{"formula": "RbKPo", "sg": "I-4m2, tetragonal", "xc": "RPA@r2SCAN", "energy of mixing from K2Po and Rb2Po in the Fm-3m structure [meV/atom]": 0.387}